| Compound | Symmetry | Functional | Remark | Result |
|---|---|---|---|---|
| LaMg2Ga | Cmcm | r2SCAN | metallic, and in good metals electrons carry most of the heat | B/G ratio 1.60; v_l 4.48 km s⁻¹; S-wave velocity V_S 2.62 km s⁻¹; Debye-averaged speed of sound 2.91 km s⁻¹; Debye temperature θ_D 297 K; amorphous limit of the lattice thermal conductivity 0.64 W m⁻¹ K⁻¹ |
| TiSn(BO3)2 | R-3, rhombohedral | HSE06 | - | theoretical smallest direct band-gap energy E_g,dir 3.24 eV; theoretical fundamental gap including spin–orbit effects 3.16 eV; theoretical direct gap E_g,dir with spin-orbit coupling included 3.23 eV |
| ZrAgB | R3m, rhombohedral | r2SCAN | - | mean Zr Bader volume 14.5 Å^3; mean Ag Bader volume 21.4 Å^3; mean B Bader volume 9.6 Å^3 |
| Sr3Ni3Si7 | Amm2 | r2SCAN | - | plasma frequency ω_p 3.84 eV; root-mean-square Fermi velocity 5.44 ×10⁵ m/s; product of resistivity and mean free path 18.9 ×10⁻¹⁶ Ω m²; smallest intraband plasma frequency 1.95 eV; Drude plasma energy (maximum over directions) 4.70 eV; figure of merit ρλ along the optimal transport axis 12.8 ×10⁻¹⁶ Ω m² |